First-principles data

When Rb4SiO4 (P-1) is calculated with r²SCAN, the cell volume per atom is 20 Å³ per atom.
When Nb₂Ti₃B₆ (Cmmm, orthorhombic) is calculated with r²SCAN, the mean net atomic charge of Ti from Bader analysis is 1.44 e, the mean net atomic charge of Nb from Bader analysis is 0.93 e and the mean net atomic charge of B from Bader analysis is -1.03 e.
We ran r2SCAN+U+rVV10 on VCuK₂Cl₆ (C2, monoclinic) and found that its minimum Cu–Cl interatomic distance is 2.29 angstrom, its minimum V–Cl interatomic distance is 2.34 angstrom and its minimum K–Cl interatomic distance is 3.13 angstrom.
We ran r²SCAN on Zn₂Pt₉Ta (P4/mmm, tetragonal) and found that its calculated band-gap energy (incl. SOC) is 0.00 eV.
We ran r²SCAN on OsPS (P2₁/c, monoclinic) and found that its electron DOS mass mde is 1.4 m_e, its effective density of states in the conduction band at 300 K is 3.9e+19 cm^-3, its CB1–CB2 separation is 0.04 eV, its effective mass of holes is 1.1 m_e, its hole density-of-states effective mass is 5.1 m_e and its effective density of states for holes at T = 300 K is 2.9e+20 cm^-3.
We ran r2SCAN+rVV10 on C₁₉H₁₁NO₂ (Pc, monoclinic) and found that its 2p orbital population per N atom (occupied states) is 3.5 and its occupied N 2p band center relative to the valence band maximum is -3.97 eV.
We ran r2SCAN+rVV10 on Sr2Eu2SbAsO (I4mm) and found that its 5p orbital population per Sb atom (occupied states) is 4.4, its EF-referenced center of mass of the occupied Sb 5p partial DOS is -2.59 eV, its 4s orbital population per As atom (occupied states) is 1.6, its EF-referenced center of mass of the occupied As 4s partial DOS is -10.66 eV, its 4p orbital population per As atom (occupied states) is 4.4 and its EF-referenced center of mass of the occupied As 4p partial DOS is -2.60 eV.
We ran r²SCAN on Mn₄RbS₈ (R3̄m, rhombohedral) and found that its mean net atomic charge of Rb from Bader analysis is 0.88 e, its mean net atomic charge of Mn from Bader analysis is 1.34 e and its mean net atomic charge of S from Bader analysis is -0.78 e.